DFT results

Al(CH3)2Cl adsorbate on Al-terminated RuAl(100) bearing 22.3 Ru atoms nm⁻², in-plane cell area 1.07 nm²
functional: rev-vdW-DF2
remark: the surface itself rearranges; the layer rearranges into a lower form than its reference; it may split as it lands; the layer has a lower arrangement that the search missed; the layer is metastable
closest Al(ads)–Ru(surf) contact: 2.46 Å
closest C(ads)–Ru(surf) contact: 2.20 Å
closest Cl(ads)–Ru(surf) contact: 2.47 Å
maximum Al–C bond distance in the adsorbate: 2.24 Å
intra-adsorbate Al–Cl bond length: 2.49 Å